{"formula": "abstraction reaction MoBr4 + SiCl3 → MoBr3 + SiBrCl3 in the gas phase", "xc": "ωB97X-D3(BJ)", "reaction entropy at 298 K and 1 bar [J/(mol K)]": 2.2, "zero-point contribution to the reaction enthalpy [kJ/mol]": 2.0}
{"formula": "gas-phase insertion pathway from MoOCl4 + SiHCl to MoO(SiHCl2)Cl3", "xc": "ωB97X-D3(BJ)", "reaction entropy at 298 K and 1 bar [J/(mol K)]": -160.2, "zero-point contribution to the reaction enthalpy [kJ/mol]": 11.6}
{"formula": "gas-phase proton-transfer reaction Al(C2H5)2I + HI → Al(C2H5)I2 + C2H6", "xc": "ωB97X-D3(BJ)", "reaction entropy at 298 K and 1 bar [J/(mol K)]": 6.8, "zero-point contribution to the reaction enthalpy [kJ/mol]": 15.1}
{"formula": "gas-phase abstraction WH2Cp2 + Br → WHCp2 + HBr", "xc": "ωB97X-D3(BJ)", "reaction entropy at 298 K and 1 bar [J/(mol K)]": 33.9, "zero-point contribution to the reaction enthalpy [kJ/mol]": -9.9}
{"formula": "oxidative addition reaction RhCl3 + HBr → RhHBrCl3 in the gas phase", "xc": "ωB97X-D3(BJ)", "remark": "a ground state's spin is unsure; a species has a lower, rearranged form", "reaction entropy at 298 K and 1 bar [J/(mol K)]": -127.8, "zero-point contribution to the reaction enthalpy [kJ/mol]": 7.8}
{"formula": "gas-phase reaction RuCp2 + Si(OH)(OSiH3)3 → RuCp(OH) + Si(OSiH3)3(cyclo[CHCHCHCHCH])", "case": "second reactant: a molecular model of a lone silanol; surface modeled: silica", "xc": "ωB97X-D3(BJ)", "reaction entropy at 298 K and 1 bar [J/(mol K)]": 24.4, "zero-point contribution to the reaction enthalpy [kJ/mol]": -3.9}
{"formula": "homogeneous gas reaction in which TaI5 and SiH(CH3)3 swap ligands to yield TaHI4 and SiI(CH3)3", "xc": "ωB97X-D3(BJ)", "reaction entropy at 298 K and 1 bar [J/(mol K)]": 13.9, "zero-point contribution to the reaction enthalpy [kJ/mol]": 0.6}
{"formula": "the gas-phase ligand exchange CrO2Cl2 + SiH(CH3)3 → CrH(O)2Cl + SiCl(CH3)3", "xc": "ωB97X-D3(BJ)", "remark": "a species has a lower, rearranged form", "reaction entropy at 298 K and 1 bar [J/(mol K)]": 10.2, "zero-point contribution to the reaction enthalpy [kJ/mol]": -2.5}
{"formula": "gas-phase proton-transfer reaction WF4I2 + HI → WF3I3 + HF", "xc": "ωB97X-D3(BJ)", "reaction entropy at 298 K and 1 bar [J/(mol K)]": 9.1, "zero-point contribution to the reaction enthalpy [kJ/mol]": 4.9}
{"formula": "gas-phase oxidative addition Pt(acac)2 + CH3CH2I → Pt(C2H5)(acac)2I", "case": "acac: acetylacetonate", "xc": "ωB97X-D3(BJ)", "reaction entropy at 298 K and 1 bar [J/(mol K)]": -174.9, "zero-point contribution to the reaction enthalpy [kJ/mol]": 3.4}
{"formula": "the gas-phase protolysis Ru(Me-amd)2(CO)2 + CH3OH → Ru(Me-amd)(CH3O)(CO)2 + HMe-amd", "case": "HMe-amd: N,N'-dimethylacetamidine, Me-amd: N,N'-dimethylacetamidinate", "xc": "ωB97X-D3(BJ) (ωB97X-V for some structures)", "reaction entropy at 298 K and 1 bar [J/(mol K)]": 31.8, "zero-point contribution to the reaction enthalpy [kJ/mol]": 0.9}
{"formula": "gas-phase insertion pathway from WBr5 + SiCl2 to W(SiBrCl2)Br4", "xc": "ωB97X-D3(BJ)", "remark": "the bond is only partly broken in the product", "reaction entropy at 298 K and 1 bar [J/(mol K)]": -187.6, "zero-point contribution to the reaction enthalpy [kJ/mol]": 6.5}
{"formula": "the gas-phase insertion TaBr5 + SiHCl → Ta(SiHBrCl)Br4", "xc": "ωB97X-D3(BJ)", "remark": "the bond is only partly broken in the product", "reaction entropy at 298 K and 1 bar [J/(mol K)]": -167.8, "zero-point contribution to the reaction enthalpy [kJ/mol]": 11.0}
{"formula": "the gas-phase reaction Ti(OH)(OMe)3 → Ti(OMe)3 + OH", "xc": "PBE0-D3(BJ)", "remark": "not checked against measurements", "reaction entropy at 298 K and 1 bar [J/(mol K)]": 155}